First-principles data

* Zr2Ta2CoIrSi4 (C222): PBEsol atomic volume 15.9 Å³ per atom
* Ta3RuN4 (P-3m1): HSE06 atomic volume 10.4 Å³ per atom
* Pb3HgSe3Te (R3m): GFN1-xTB (tight binding) atomic volume 26.2 Å³ per atom
* Ca4ZnAg (I422): HSE06 atomic volume 32.2 Å³ per atom